Within HSE12s, GaAu$_2$Ba$_5$ (Fmmm) is found to have a mean density of states in a window of roughly ±0.4 eV centred on E$_F$ of 0.888 states/eV per atom.